Crystal, Space group, Case, Functional, Result, observed
TaNb2Rh3 intermetallic, P4/mmm, "neutral O interstitial, 24-atom cell, from the pure elements", DFT (r2SCAN), formation energy -2.57 eV, -
Fe3Al intermetallic, I4/mmm, -, HISS, computed band gap 0.00 eV, "Fe3Al (Fm-3m): band gap 0 eV (metallic, no gap)"
manganese silver indium telluride MnAgIn2Te4, I-42m, -, r²SCAN+rVV10, density of states within about 0.4 eV of the Fermi level 0.329 states/eV per atom; spin polarisation near the Fermi level -42.30 %; largest spin moment on one atom 4.378 μB, -
PrRu2P2, I4/mmm, "(100) surface, 8.1 Å film", DFT-PBEsol, net magnetic moment 0.39 μB/atom, -